{"formula": "gas-phase dissociative attachment (e + Ga(CF3) → CF3 + Ga⁻)", "xc": "ωB97M-V//ωB97X-D3(BJ)", "remark": "not checked against measurements; an atom's spin-orbit lowering may be too small", "minimum energy thermochemically required for the reaction at 0 K [eV]": 2.66}
{"formula": "polar orthorhombic HfO2", "sg": "Pca2_1", "case": "carbon atom occupying a hafnium lattice site (C_{Hf})", "xc": "DD-RSH-CAM", "shortest C–O bond length, q = +4 [Å]": 1.23, "carbon displacement from the lattice site in the +4 charge state [Å]": 1.16, "shortest C–O bond length, q = +3 [Å]": 1.25, "carbon displacement from the lattice site in the +3 charge state [Å]": 1.29, "shortest C–O bond length, q = +2 [Å]": 1.25, "carbon displacement from the lattice site in the +2 charge state [Å]": 1.30}
{"formula": "N-terminated rock-salt TiN(111) / MnP-type NiSi(010) junction", "case": "bottom layer named first, 15:4 surface-cell coincidence, residual strain ≤ 3%, close-packed rows at 6° to those of the preceding crystal", "xc": "RPBE", "remark": "the same calculation in r2SCAN missed its lab check; an idealized interface", "adhesion energy of NiSi on TiN [J/m²]": 1.71}
{"formula": "TiCl4 adsorption on GaAs(110) bearing Ga–OH and As–H terminations, one per top atom", "case": "molecularly adsorbed at 0.74 per nm²", "xc": "r2SCAN+rVV10", "remark": "the surface is metastable, as it has a lower form; at best metastable, as a reacted form is lower in r2SCAN+rVV10", "distortion energy of the surface on adsorption [eV]": 0.31, "adsorbate strain energy (distortion/interaction analysis) [eV]": 0.74, "interaction term of the adsorption energy, with adsorbate and surface in their deformed geometries [eV]": -2.22, "nonlocal dispersion contribution to the adsorption energy [eV]": -0.37, "zero-point energy change upon adsorption (ΔZPE) [eV]": 0.02, "ω_max of the adsorbate (harmonic) [cm^-1]": 438}
{"formula": "Pca2_1 Hf0.5Zr0.5O2:(Gd,Ga) with 6.25% Gd and 6.25% Ga on the cation sublattice and 3.12% charge-compensating V_O on the O sublattice", "case": "zero pressure, one Hf14Zr14Gd2Ga2O62 SQS", "xc": "LDA", "remark": "not checked against measurements", "a-axis length [Å]": 5.186, "lattice parameter b [Å]": 5.025, "c [Å]": 5.033}
{"formula": "bare (001) face of tetragonal-phase SrTiO3, terminated by a TiO2 plane", "case": "etch step Cl2(g) → Cl (on 1 O and 1 Ti) + Cl (on 1 Ti) (Cl2 breaking its Cl-Cl bond), 1.21 nm² surface cell", "xc": "RPBE//r2SCAN+rVV10", "remark": "not checked against measurements; a lower path may exist", "reaction barrier with respect to the adsorbed reactant [eV]": 0.54, "ETS relative to the separated reactants [eV]": 0.42, "reverse activation energy [eV]": 0.75}
{"formula": "PF3(a) → PF2(a) + F(a) on RhAl(110)-Al/Rh", "xc": "r2SCAN+rVV10//rev-vdW-DF2", "remark": "the same calculation in rev-vdW-DF2 missed its lab check", "forward activation barrier from the adsorbed reactant [eV]": 1.13, "transition-state level on the energy profile, with the gas-phase reactant as zero [eV]": -1.01}
{"formula": "molybdenite (MoS2)", "sg": "P6_3/mmc", "case": "hydrogen-hydrogen pair (H_{i}–H_{i}), 2H polytype, at the measured lattice, charge 0, Ci symmetry, local vibrational mode: the 2nd highest of 4, mainly a rattling of the whole H2 molecule", "xc": "RPBE", "harmonic frequency ω [cm^-1]": 687}
{"formula": "monoclinic O2Zr", "case": "carbon atom occupying a zirconium lattice site (C_{Zr})", "xc": "G0W0 from r2SCAN + r2SCAN relaxation energies", "remark": "a charge may not be stable; the host's gap may be too narrow; not converged with the cell's size; not checked against measurements", "charge-state transition level (−/2−) referenced to the VBM [eV]": 4.77}
{"formula": "the gas-phase dissociation GeF2(NH2)2⁻ → GeF(NH2)2 + F⁻", "xc": "ωB97M-V//ωB97X-D3(BJ)", "remark": "not checked against measurements", "dissociation energy (T = 0 K) [eV]": 2.39}
{"formula": "the reaction N2* → 2 N* on Rh(111) precovered with 7.9 NH per nm²", "case": "1.01 nm² cell", "xc": "RPBE//rev-vdW-DF2", "remark": "the layer rearranges into a higher form than its reference, and a lower one may exist; the reactant is unbound in this method, so this means little", "forward activation barrier from the adsorbed reactant [eV]": 3.84}
{"formula": "gaseous GaF3(NHMe2)", "case": "name: (dimethylamine)trifluorogallium", "xc": "ωB97X-D3(BJ)", "zero-point vibrational energy (ZPVE) [eV]": 2.808}